Computed values

| Crystal | Case | Functional | Shortest O-Ru distance (adsorbate O, surface Ru) [Å] |
|---|---|---|---|
| O adatom on the Ru(0001) surface with an initial O areal density of 5.9 nm⁻² | surface cell area 1.02 nm² | rev-vdW-DF2 | 1.97 |